DFT results

With HSE06, we obtain for Al$_2$GeS in I$\bar{4}$2d, no. 122 an optical dielectric constant of 8.68, an optical index n of 2.95, a birefringence magnitude of 0.081, a normal-incidence reflectance below the band gap of 0.243 and an electronic contribution to the polarizability of 15.0 Å³ per formula unit.

With r2SCAN and r2SCAN+rVV10, we obtain for Bi$_4$As$_2$S$_3$ in P$\bar{3}$m1, no. 164 (remark: has imaginary modes) an optical dielectric constant of 25.7, an optical index n of 5.07, a birefringence magnitude of 1.717, a normal-incidence reflectance below the band gap of 0.450, an electronic contribution to the polarizability of 50.5 Å³ per formula unit and a wavenumber of the highest-lying longitudinal polar phonon of 242 cm^-1.

With HSE06, we obtain for Ag2CoScF7 in Imma an optical dielectric constant of 2.46, an optical index n of 1.57, a birefringence magnitude of 0.021, a normal-incidence reflectance below the band gap of 0.049 and an electronic contribution to the polarizability of 12.0 Å³ per formula unit.

Calculations on ZnCoP$_2$O$_7$ in P2$_1$/c, no. 14 with HSE06 yield an optical dielectric constant of 2.92, an optical index n of 1.71, a birefringence magnitude of 0.027, a normal-incidence reflectance below the band gap of 0.069 and an electronic contribution to the polarizability of 11.3 Å³ per formula unit.

Calculations on baddeleyite (ZrO$_2$) with r2SCAN yield an optical dielectric constant of 4.85, a vibrational part of the static dielectric constant of 15.2, an optical index n of 2.20, a birefringence magnitude of 0.095, a normal-incidence reflectance below the band gap of 0.141 and an electronic contribution to the polarizability of 4.75 Å³ per formula unit. In experiments on ZrO2 (P21/c), the refractive index is 2.19 (baddeleyite, at 589 nm, single value) and the size of the birefringence is 0.07 (baddeleyite, single crystal, at 589 nm). In experiments on ZrO2 (phase not stated), the electronic permittivity is 4.8 (from refractive index squared).

With r2SCAN, we obtain for Nd$_2$MoO$_6$ in I4$_1$/acd, no. 142 an optical dielectric constant of 4.25, a vibrational part of the static dielectric constant of 9.67, an optical index n of 2.06, a birefringence magnitude of 0.002, a normal-incidence reflectance below the band gap of 0.120 and an electronic contribution to the polarizability of 15.9 Å³ per formula unit.

Calculations on Ag3NbTe2Se2 in Cmm2 with HSE06 yield an optical dielectric constant of 5.96, an optical index n of 2.44, a birefringence magnitude of 0.077, a normal-incidence reflectance below the band gap of 0.175 and an electronic contribution to the polarizability of 35.9 Å³ per formula unit.

With r2SCAN, we obtain for Pb$_2$O$_3$ in P2$_1$/c, no. 14 an optical dielectric constant of 6.52, a vibrational part of the static dielectric constant of 19.5, an optical index n of 2.55, a birefringence magnitude of 0.065, a normal-incidence reflectance below the band gap of 0.191 and an electronic contribution to the polarizability of 12.1 Å³ per formula unit.